Calculated properties

## calcium peroxide (Pna21)
MACE-MPA-0 (machine-learned potential) results
volume: 13 Å³ per atom

## ordered Mg0.25Cd0.75S0.5Se0.5 (R3m)
r²SCAN results
theoretical band gap: 1.4 eV

## InGa4As4Sb (Imm2)
HSE06 results
formation energy: -0.4 eV per atom

## Ge9Si2C (P3m1)
HSE12 results
density of states within about 0.4 eV of the Fermi level: 0.042 states/eV per atom

## Y2Co4GaGe3 (P-4m2), Si substituting for Ga, 1 in 4
HSE06 results
density of states within about 0.4 eV of the Fermi level: 0.480 states/eV per atom

## Hf2AlN MAX phase (P63/mmc), neutral Al-on-Hf antisite defect, 32-atom cell, from the pure elements
OFR2 results
remark: doubtful: it includes the strain energy of another functional's geometry
formation energy: 2.4 eV

## zinc cyanamide (R-3m)
GGA-PBEsol results
lowest optical phonon at the zone centre (negative if imaginary): 180.1 cm⁻¹
mean electronic relative permittivity: 4.975
long-wavelength refractive index (mean over directions): 2.230
birefringence (extraordinary less ordinary index): 0.863

## Sr2CuAsO (P21/m)
HSE06 results
density: 5.136 g/cm³
mean distance to the nearest neighbour: 2.300 Å
lattice constant a: 6.672 Å
lattice constant b: 4.058 Å
lattice constant c: 8.275 Å
β of the conventional cell: 107.9 °

## LaScAl2 (110) (P4/mmm), 12.5 Å film
MGGAC results
work function: 3.3 eV

## La2Y2PtCu3 (Pmm2)
r2SCAN+rVV10 results
volume: 23 Å³ per atom

## SnGe3S2Se2 (R3m), neutral Sn-on-Ge antisite (site 2 of 3), 32-atom cell, from the pure elements
HSE06 results
remark: doubtful: it includes the strain energy of another functional's geometry
formation energy: -0.1 eV

## Hf4FeP (P4/mcc), Cl at the P position, 1 in 4
GGA-PBEsol results
substitution energy: 1.8 eV

## BaIr4Ge6 (I-42m), neutral Ir vacancy, 33-atom cell, from the pure elements
LDA results
remark: doubtful: it includes the strain energy of another functional's geometry
formation energy: 2.2 eV

## Ba2AuS3 (C2/m), Cu at the Au position, 1 in 5
SevenNet-0 (machine-learned potential) results
substitution energy: 0.0 eV

## RbLiSiF6 (P312), neutral F vacancy, 27-atom cell
r²SCAN results
theoretical widest gap near the Fermi level: 5.144 eV
theoretical gap between filled and empty levels: 1.937 eV

## Sn2Ge5Se2Te5 (Cm)
rev-vdW-DF2 results
theoretical widest gap near the Fermi level: 0.456 eV
theoretical gap between filled and empty levels: 0.456 eV

## Co4Pt5Cu (P4/mmm)
HSE06 results
remark: doubtful: it relaxed to a cell whose proportions differ from the given one's by over 8%
formation energy: -0.4 eV per atom

## ordered Ta1.5Nb0.5CN (11-20) (P-6m2), 6.0 Å film
r²SCAN results
surface energy: 2.9 J/m²

## Hf2Cr3Si (P63/mmc), La at the Hf position, 1 in 12
r2SCAN+SOC results
density of states within about 0.4 eV of the Fermi level: 0.848 states/eV per atom

## MgCu3Zn2, (10-10)-cut slab, about 11 Å thick, with Pt for the outermost Cu
HSE06 results
theoretical band gap: 0.0 eV

## Ta7Cr6, (10-11) film, about 8 Å thick, with Fe for the outermost Cr
r²SCAN results
remark: doubtful
magnetic moment: 0.3 μB per atom

## filled skutterudite YFe4P12, Se at the P position, 4.17% Se
r²SCAN results
density of states within about 0.4 eV of the Fermi level: 0.463 states/eV per atom

## Ba3MnSn2O9 (P-3m1)
GGA-PBEsol results
largest spin moment on one atom: 2.508 μB

## Heusler MnCo2Sn, Ni at the Co position, 1 in 16
GGA-PBEsol results
substitution energy: -0.1 eV